LiSrP in P4/nmm / LDA / energy of formation -1.07 eV per atom
francium iron fluoride FrFeF₆ in R3̄m / HSE03 / elastic constant C44 2.94 GPa / largest spin moment on one atom 2.625 μB / Poisson's ratio (Hill average) 0.318 / longitudinal speed of sound in a polycrystal 2.048 km/s / transverse speed of sound in a polycrystal 1.058 km/s / elastic Debye temperature 131.7 K
Ba₆SSe₃Te₂ in C2/m / PBEsol / volume 36.7 Å³ per atom
scandium cobalt iridium boride ScCoIr₂B₂ in Cccm / PET-OMat-S (machine-learned potential) (remark: doubtful: the cell and its end members may not have kept one structure) / energy of mixing from ScIr3B2 and ScCo3B2 in the P6/mmm structure -0.079 meV/atom
Cs₄AuHCl₂ in P2/m, uniaxial strain ε = +1% along [010] / PET-MAD-S 1.6 (machine-learned potential) (remark: without LO-TO splitting) / top optical phonon 427 cm⁻¹
Pb₄S₂SeTe in Cm / PBEsol / lattice constant a 14.30 Å / lattice constant b 4.303 Å / lattice constant c 7.427 Å / density 8.110 g/cm³ / mean distance to the nearest neighbour 3.000 Å / β of the conventional cell 99.79 °
lanthanum palladium zinc germanide LaPdZnGe₂ in I4̄m2, under biaxial strain of +1% in the (110) plane / MS2 / density of states within about 0.2 eV of the Fermi level 0.249 states/eV per atom
CaZr₂TeO₈ in Cmmm, under biaxial strain of +1.5% in the (001) plane / r²SCAN+rVV10 / calculated band gap 2.69 eV
MgCdZnSe₂S in P1 / PBEsol / mean electronic relative permittivity 6.091 / long-wavelength refractive index (mean over directions) 2.468
AgIn₂AsS₂ in I4̄m2, at a pressure of 2 GPa / evGW@r²SCAN / calculated band gap 0.77 eV
InMnGaF6 in P312, -3% biaxial strain in the (0001) plane / PBEsol0 / lowest optical phonon at the zone centre (negative if imaginary) 50.70 cm⁻¹
SrZn2Ge2 in P-3m1 / PET-OMat-S (machine-learned potential) / energy of formation -0.23 eV per atom